Task: estimate the r2SCAN+rVV10 + transition-state theory with a kT/h prefactor result for a Si dangling bond (backed by three Si, a model of the Pb1 centre) near the interface of SiO2 on (001)-oriented Si (0.6 Å into the Si from interface 2, total charge 0, reaction: Si-H + HF → Si-F + H2) (remark: one path at one site in one model; not checked against measurements).
Answer: log10 of the ZPE-corrected forward rate constant in s⁻¹ at 125 °C -4.8 and log10 of the ZPE-corrected forward rate constant in s⁻¹ at 400 °C 2.7

Q: What does RPBE + transition-state theory with a kT/h prefactor give for a C dangling bond with three Si back bonds near the interface of SiO2 on 4H-SiC{0001} polar faces (0.8 Å into the 4H-SiC from interface 2, the C face, (000-1), of 4H-SiC against SiO2, total charge 0, reaction: C-H + HF → C-F + H2) (remark: one path at one site in one model; not checked against measurements)?
A: The log10 of the ZPE-corrected forward rate constant in s⁻¹ at 125 °C is -52.2, the log10 of the ZPE-corrected forward rate constant in s⁻¹ at 400 °C is -25.4, the log10 k_−1 (k_−1 in s⁻¹, reverse step, ZPE-corrected) at 125 °C is -27.0 and the log10 k_−1 (k_−1 in s⁻¹, reverse step, ZPE-corrected) at 400 °C is -10.4.